## C15 TaV2 [Fd-3m], Hf substituting for V, 1 in 16
WC results
N(E) within ~0.4 eV of EF: 1.269 states/eV per atom

## Hf3TiSe6Te2 [P2/m], I substituting for Se (next to 3 Hf), 1 in 24
rVV10 results
N(E) within ~0.4 eV of EF: 0.380 states/eV per atom

## Au₂Ti [I4/mmm, #139], Mg_Au center, Mg doping level: 5.56%
r2SCAN results
N(E) within ~0.4 eV of EF: 0.549 states/eV per atom
spin polarization near EF: 45.47 %
cell spin magnetic moment: 5.196 Bohr magnetons
maximum atom-resolved spin moment: 0.515 Bohr magnetons

## Ti₃ZrC₂ [P3̄m1, #164]
HISS results
N(E) within ~0.4 eV of EF: 0.491 states/eV per atom

## NiPtY₂C [P4/mmm, #123]
LDA results
N(E) within ~0.4 eV of EF: 0.494 states/eV per atom

## Pd₃Se₂ [Cmcm, #63], Br_Se center (8-fold site), 1 of 12 replaced
r2SCAN results
N(E) within ~0.4 eV of EF: 0.566 states/eV per atom

## Mo₃Nb₂Ta [P4/mmm, #123]
HSE06 results
N(E) within ~0.4 eV of EF: 0.629 states/eV per atom

## Ga₂PtHf₂ [C2/m, #12], Y_Hf center (10-fold site), 1 of 12 replaced
SOGGA11 results
N(E) within ~0.4 eV of EF: 0.588 states/eV per atom

## NbTaC₂ [P2/m, #10], V_Ta⁰ center (site 1 of 2), 24-atom supercell
r2SCAN results
N(E) within ~0.4 eV of EF: 0.294 states/eV per atom

## Cu₁₀MgSr [Pmmm, #47], V_Cu⁰ center (site 4 of 5), 24-atom supercell
r²SCAN+SOC results
N(E) within ~0.4 eV of EF: 0.332 states/eV per atom

## Sc4Ir2Au [R-3m], Zn substituting for Au, 1 in 4
HSE12s results
N(E) within ~0.4 eV of EF: 0.491 states/eV per atom

## WNb₂CN₂ [P6̄m2, #187], V_Nb⁰ center, 24-atom supercell
LDA results
N(E) within ~0.4 eV of EF: 0.250 states/eV per atom

## Cu₂AgO₄ [C2/c, #15], Zn_Cu center, 1 of 8 replaced
HISS+SOC results
N(E) within ~0.4 eV of EF: 0.225 states/eV per atom

## ZrTiPd2Cu2In2 [P-4m2], Sc substituting for Zr, 1 in 4
r2SCAN results
N(E) within ~0.4 eV of EF: 0.469 states/eV per atom

## CaNb2Ru3 [P4/mmm]
HSE12s results
N(E) within ~0.4 eV of EF: 0.415 states/eV per atom

## Al₅Co₆Nb [Cmmm, #65], V_Co⁰ center (next to 6 Al, 6 Co and 2 Nb), 36-atom supercell
PBEsol results
N(E) within ~0.4 eV of EF: 0.591 states/eV per atom
spin polarization near EF: 13.01 %
cell spin magnetic moment: 3.379 Bohr magnetons
maximum atom-resolved spin moment: 0.355 Bohr magnetons

## Fe₂Sr₃O₇ [I4/mmm, #139], N_O center (site 1 of 3), 1 of 28 replaced
BEEF-vdW results
N(E) within ~0.4 eV of EF: 0.296 states/eV per atom
spin polarization near EF: -34.15 %
cell spin magnetic moment: 26.35 Bohr magnetons
maximum atom-resolved spin moment: 2.780 Bohr magnetons

## Cu₃Mg₂P [P6₃/mmc, #194], Au_Mg center, 1 of 12 replaced
r²SCAN-L results
N(E) within ~0.4 eV of EF: 0.215 states/eV per atom

## AlCr₄W [F4̄3m, #216], Heᵢ⁰ center, 24-atom supercell
r2SCAN results
N(E) within ~0.4 eV of EF: 0.631 states/eV per atom

## Ge₅As [C2/m, #12]
PBEsol+D3(BJ) results
N(E) within ~0.4 eV of EF: 0.462 states/eV per atom

## In₂AgNi₃ [P6̄m2, #187], V_Ni⁰ center, 36-atom supercell
r2SCAN results
N(E) within ~0.4 eV of EF: 0.703 states/eV per atom

## W2Ir5Pt [Amm2]
r2SCAN results
N(E) within ~0.4 eV of EF: 0.635 states/eV per atom

## Ga₂ZnY₃ [P3̄m1, #164]
r2SCAN results
N(E) within ~0.4 eV of EF: 0.506 states/eV per atom

## Mo2CoNi2Si4 [Imm2]
r2SCAN results
N(E) within ~0.4 eV of EF: 0.470 states/eV per atom
Voigt–Reuss–Hill shear modulus: 72.89 GPa
modulus of elasticity (Hill average): 193.9 GPa
Hill-averaged Poisson ratio: 0.330
longitudinal sound velocity vl (polycrystalline): 6.700 km/s
transverse wave speed cT in a polycrystalline solid: 3.373 km/s

## NiHf₂Si₂ [C2/m, #12]
PBEsol results
remark: doubtful: the average over energy may be far from the value at the Fermi level itself, and can even change the other way
N(E) within ~0.4 eV of EF: 0.492 states/eV per atom

## AlGaNbTi [Pmmm, #47]
HSE06 results
N(E) within ~0.4 eV of EF: 0.416 states/eV per atom

## hcp Co, substitutional vanadium impurity, 1 of 36 replaced
PBEsol results
remark: doubtful
N(E) within ~0.4 eV of EF: 1.003 states/eV per atom
spin polarization near EF: -41.62 %
cell spin magnetic moment: 51.94 Bohr magnetons
maximum atom-resolved spin moment: 1.661 Bohr magnetons

## NiFeAs [P6̄2m, #189], Cu_Ni center, 1 of 9 replaced
PBEsol results
remark: not the ground state
N(E) within ~0.4 eV of EF: 0.787 states/eV per atom
spin polarization near EF: -47.48 %
cell spin magnetic moment: 11.6 Bohr magnetons
maximum atom-resolved spin moment: 1.526 Bohr magnetons

## Al₃MgBa₂Ge₄ [P4̄m2, #115], V_Al⁰ center (4-fold site), 30-atom supercell
BLYP results
N(E) within ~0.4 eV of EF: 0.192 states/eV per atom

## CoLa₂Ge₂ [C2/m, #12]
r2SCAN results
N(E) within ~0.4 eV of EF: 0.747 states/eV per atom

## Al₃C [R3̄m, #166], Si_Al center (12-fold site), 1 of 21 replaced
HSEsol results
N(E) within ~0.4 eV of EF: 0.191 states/eV per atom

## PdSrGe₃ [I4mm, #107], Xeᵢ⁰ center, 25-atom supercell
HSE03 results
N(E) within ~0.4 eV of EF: 0.266 states/eV per atom